tricarbonyl(2,3-dimethylbutadiene)ruthenium adsorbed on Mo(110), with half a layer of O in threefold hollows (2×1), molecular adsorption, coverage 0.89 nm⁻²
functional: vdW-DF2
remark: not checked against measurements; at best metastable, as a reacted form is lower in r2SCAN+rVV10
E_ads (negative for stable adsorption): -0.12 eV

C2H4 on unpassivated CoSi2(111), Si-Co-Si trilayer-terminated, molecular adsorption, coverage 0.91 nm⁻²
functional: vdW-DF2
remark: not checked against measurements; distant slab atoms move, so it may depend on the cell's size
E_ads (negative for stable adsorption): -0.45 eV

atomic Br adsorbed on Si-terminated C54-TiSi2(111) precovered with 8.8 Br per nm², 1.36 nm² cell
functional: RPBE//rev-vdW-DF2
remark: the same calculation in rev-vdW-DF2 missed its lab check on clean surfaces; the surface itself rearranges; the layer has a lower arrangement that the search missed; the search may have missed a lower arrangement of the layer; may include a further rebuilding of the surface; the layer is metastable
adsorption energy (negative values indicate binding): -1.57 eV
adsorption energy difference from the bare surface (positive if weaker): 0.85 eV

phenol adsorbed on Si(100)-(2×1), with one H on each dimer atom, molecular adsorption, coverage 0.85 nm⁻²
functional: HSE06-D3//r2SCAN+rVV10
remark: not checked against measurements
E_ads (negative for stable adsorption): -0.45 eV

AlCl3* on Al-terminated θ-CuAl2(001) with 8.2 Cl* per nm² already present, 1.46 nm² surface supercell
functional: optB88-vdW//rev-vdW-DF2
remark: the same calculation in rev-vdW-DF2 missed its lab check on clean surfaces; the surface itself rearranges; the layer rearranges into a higher form than its reference, and a lower one may exist; an adsorbed state may be short-lived
adsorption energy (negative values indicate binding): -0.52 eV
adsorption energy difference from the bare surface (positive if weaker): 1.41 eV

PCl3/m-ZrO2(-111) (clean surface), molecular adsorption, coverage 0.75 nm⁻²
functional: r2SCAN+rVV10
remark: not checked against measurements; at best metastable, as a reacted form is lower in r2SCAN+rVV10
E_ads (negative for stable adsorption): -1.05 eV

octafluorocyclobutane adsorbed on bare anatase TiO2(101), molecular adsorption, coverage 0.86 nm⁻²
functional: r2SCAN+rVV10
remark: not checked against measurements
E_ads (negative for stable adsorption): -0.51 eV

MeOH adsorbed on bare wurtzite ZnO(10-10), coverage 0.75 per nm², intact
functional: HSE06-D3//r2SCAN+rVV10
E_ads (negative for stable adsorption): -1.35 eV

GeH4 on hydroxylated bixbyite Y2O3(111) with 3.1 bridging OH per nm², molecular adsorption, coverage 0.52 nm⁻²
functional: r2SCAN+rVV10 in VASP
remark: not checked against measurements
E_ads (negative for stable adsorption): -0.42 eV

atomic F adsorbed on InP(100)-(2×2), ending in P dimers with one H each, adsorbate surface density 0.72 × 10¹⁸ m⁻²
functional: r2SCAN+rVV10
remark: not checked against measurements; a bond of the surface opens
E_ads (negative for stable adsorption): -3.41 eV
E_ad referenced to 0.5 F2: -2.55 eV

CH2CHCHO adsorbed on Ni(111)
functional: RPBE//rev-vdW-DF2
remark: the same calculation in rev-vdW-DF2 missed its lab check
adsorption energy (negative values indicate binding): -0.49 eV
formation energy w.r.t. CH4(g) + H2O(g) + H2(g): 4.35 eV

SiCl4 adsorbed on hydroxylated β-Ga2O3(010) with 5.8 terminal OH and 5.8 bridging OH per nm², molecular adsorption, coverage 0.73 nm⁻²
functional: r2SCAN+rVV10
remark: not checked against measurements; at best metastable, as a reacted form is lower in r2SCAN+rVV10; a bond of the surface opens
E_ads (negative for stable adsorption): -1.20 eV

Br2/t-MoSi2(112) (Si-terminated)
functional: rev-vdW-DF2
remark: this method missed its lab check
adsorption energy (negative values indicate binding): -1.44 eV
formation energy referenced to gas-phase HBr and H2: -0.55 eV

AlMe3 adsorbed on a free monolayer of MoS2, coverage 0.72 per nm², intact
functional: rev-vdW-DF2//r2SCAN+rVV10
remark: not checked against measurements; counts from the monomer, though the vapour can be largely dimers
E_ads (negative for stable adsorption): -0.51 eV

pyridine adsorbed on bare TiN(100), molecular adsorption, coverage 0.86 nm⁻²
functional: r2SCAN+rVV10
remark: this method missed its lab check
E_ads (negative for stable adsorption): -1.34 eV

EtOH adsorbed on bare α-MoO3(010), coverage 0.77 per nm², intact
functional: RPBE-D3//r2SCAN+rVV10
E_ads (negative for stable adsorption): -0.29 eV

RuCp2 adsorbed on amorphous Si3N4 with 4.3 NH2 and 4.3 NH per nm², coverage 0.86 per nm², intact
functional: ωB97M-V//r2SCAN+rVV10
remark: not checked against measurements; one small patch, and a learned potential made the glass; the surface is metastable, as it has a lower form
E_ads (negative for stable adsorption): -0.87 eV

(2,4-dimethylpentadienyl)(ethylcyclopentadienyl)ruthenium adsorbed on hydroxylated α-Al2O3(0001), with 15.3 bridging OH per nm², molecular adsorption, coverage 0.73 nm⁻²
functional: ωB97M-V//r2SCAN+rVV10
remark: not checked against measurements
E_ads (negative for stable adsorption): -1.14 eV

Ni(dmap)2 adsorbed on Al/Ni-terminated NiAl(110), dmap: 1-dimethylamino-2-propoxide
functional: optB88-vdW//rev-vdW-DF2
remark: the same calculation in rev-vdW-DF2 missed its lab check
adsorption energy (negative values indicate binding): -2.34 eV
formation energy with Ni(s), CH4(g), H2O(g), NH3(g) and H2(g) as reference species: 7.22 eV

GaMe2Cl adsorbed on α-cristobalite SiO2(101) with 4.9 single silanols per nm², molecular adsorption, coverage 0.61 nm⁻²
functional: ωB97M-V//r2SCAN+rVV10
remark: the same calculation in r2SCAN+rVV10 missed its lab check; counts from the monomer, though the vapour can be largely dimers
E_ads (negative for stable adsorption): -1.11 eV

pyridine adsorbed on bare Ru(0001), coverage 0.99 per nm², intact
functional: RPA@PBEsol//r2SCAN+rVV10
remark: this method missed its lab check
E_ads (negative for stable adsorption): -2.20 eV

GaN(0001) with NH2 on three of every four top Ga atoms and NH3 on the fourth, with adsorbed CO, molecular adsorption, coverage 0.95 nm⁻²
functional: ωB97M-V//r2SCAN+rVV10
remark: not checked against measurements; the slab has an unscreened polarization field
E_ads (negative for stable adsorption): -0.14 eV

AlMe2Cl adsorbed on chlorinated monoclinic HfO2(-111), with 2.3 terminal Cl and 6.9 bridging Cl per nm², molecular adsorption, coverage 0.76 nm⁻²
functional: RPA+rSE@PBEsol//r2SCAN+rVV10
remark: not checked against measurements; counts from the monomer, though the vapour can be largely dimers
E_ads (negative for stable adsorption): -0.78 eV

SOCl2/Rh(111), clean surface, molecular adsorption, coverage 1.01 nm⁻²
functional: r2SCAN+rVV10
remark: this method missed its lab check; at best metastable, as a reacted form is lower in r2SCAN+rVV10
E_ads (negative for stable adsorption): -1.59 eV